DFT results

## amorphous In-Ga oxide (In:Ga = 1:2), Ga atom (bonded to 5 O; 3.05 Å from the defect) at an O vacancy holding two H (charge +2; as one H on metal and a hydroxyl; the missing O was bonded to 3 Ga; nearest metals Ga at 2.0 Å, Ga at 2.1 Å, Ga at 2.3 Å, Ga at 2.8 Å and Ga at 3.1 Å)
LAK on r²SCAN geometries results
remark: such values missed their lab check; a learned potential made the glass
quadrupole coupling C_Q of ⁷¹Ga: -10.8 MHz